Within r2SCAN meta-GGA, Fe1 Pt12 Rh3 [P4/mmm] is found to have a magnetic moment per atom of 0.6 μ_B/atom.